Simulation summary

LaSF (#62) | DFT (r2SCAN) | energy of formation -3.32 eV/atom
MoMn2Pd9 (P4/mmm) | DFT (r2SCAN) | energy of formation -0.26 eV/atom
KCoSe2O8 (#12) | r²SCAN+U | energy of formation -1.10 eV/atom
CoAcH6 (#166) | DFT (r2SCAN) | energy of formation -0.49 eV/atom
SrCa2SbO6 (P1) | DFT (r2SCAN) | energy of formation -2.46 eV/atom
PtRu2Zr3 (#123) | DFT (r2SCAN) | energy of formation -0.78 eV/atom
Mn4MgCuO8 (#1) | r²SCAN+U | energy of formation -1.97 eV/atom
Tl3AtCl2 (C2/c) | r²SCAN+rVV10 | energy of formation -0.94 eV/atom
CrTl2Br4 (#139) | r²SCAN+U+rVV10 | energy of formation -0.93 eV/atom
Zr2Ni2InSb (Pm) | DFT (r2SCAN) | energy of formation -0.70 eV/atom
Cr8N (#136) | DFT (r2SCAN) | energy of formation -0.09 eV/atom
WScSr2O6 (#2) | r²SCAN+U | energy of formation -3.18 eV/atom
Zn4AgCu3 (#123) | DFT (r2SCAN) | energy of formation -0.06 eV/atom
Mn2K3Br2F5 (#139) | r²SCAN+U | energy of formation -2.65 eV/atom
BaGeSe3 (#12) | r²SCAN+rVV10 | energy of formation -1.18 eV/atom
Th2LiRb3S6 (#12) | r²SCAN+rVV10 | energy of formation -1.93 eV/atom
YIrGa (Pnma) | DFT (r2SCAN) | energy of formation -0.94 eV/atom
Ga2IrRuLa (#119) | DFT (r2SCAN) | energy of formation -0.68 eV/atom
Ga3Ni2Co3 (#6) | DFT (r2SCAN) | energy of formation -0.21 eV/atom
CsHgAsSe3 (P21/c) | r²SCAN+rVV10 | energy of formation -0.61 eV/atom
Ir5Mn (#38) | DFT (r2SCAN) | energy of formation -0.10 eV/atom
Ca3N4 (#12) | DFT (r2SCAN) | energy of formation -0.65 eV/atom
Al3Ga4InSr2 (#115) | DFT (r2SCAN) | energy of formation -0.40 eV/atom
Rh3MnHf4 (#123) | DFT (r2SCAN) | energy of formation -0.70 eV/atom
Zr4CoCu (P4/mmm) | DFT (r2SCAN) | energy of formation -0.16 eV/atom
CsNa3Sr4Cl12 (Im-3) | r²SCAN+rVV10 | energy of formation -2.57 eV/atom
BaLiCsBr4 (#11) | r²SCAN+rVV10 | energy of formation -2.16 eV/atom
Yb2MgReO6 (P21/c) | DFT (r2SCAN) | energy of formation -2.84 eV/atom
K2AuI5O15 (#36) | DFT (r2SCAN) | energy of formation -0.59 eV/atom
YWO4Cl (C2/m) | DFT (r2SCAN) | energy of formation -2.84 eV/atom
Ca2Ir2P (C2/c) | DFT (r2SCAN) | energy of formation -0.85 eV/atom
ZrMn3 (R-3m) | DFT (r2SCAN) | energy of formation -0.08 eV/atom